Calculated properties

Calculations on a neutral In vacancy (site 3 of 4) in In4P3Sb [P1] (32-atom cell, from the pure elements) with DFT-LDA (remark: doubtful: it includes the strain energy of another functional's geometry) yield an E_f of 2.6 eV.
Calculations on the (001) surface plane of tetragonal YbNi4P2 [P42/mnm, #136] (slab thickness = 7.1 Å) with HSE yield a density of states within about 0.2 eV of the Fermi energy of 0.617 states/eV per atom.
With MS-PBEl, we obtain for a (010)-cut slab of Ge9C (approximately 8 Å thick, with Si on the outermost Ge sites) a CBM depth below vacuum of 4.6 eV.
With r2SCAN+D4, we obtain for Sb substituting for S (site 1 of 3) in Li2B2S5 [Cmcm] (1 in 30) a total magnetization of the cell of 1 μB and a maximum local spin moment of 0.189 μB.
Calculations on monoclinic AgCdGaTe3 [Cc, #9] with HSE yield an average distance from Te to its 4 nearest neighbors of 2.764 Å.
With GGA-PBEsol, we obtain for the (010) surface of Co3NiCu3 [Imm2] (8.7 Å film) an E_vac − EF of 4.8 eV.
With PET-MAD-S 1.6 (machine-learned potential), we obtain for a Ge_Al^{×} center in tetragonal Ca2Zn4AlGe3 [P-4m2, #115] (relative to the pure elements, supercell of 40 atoms) an E_f of 0.1 eV.
Calculations on a Zn_Al center (site 1 of 2) in tetragonal Al4AsSb3 [I-42m, #121] (1/16 substitution) with HSE yield a calculated largest energy gap near the Fermi level of 1.416 eV and a calculated gap between the highest occupied and lowest unoccupied levels of 0.000 eV.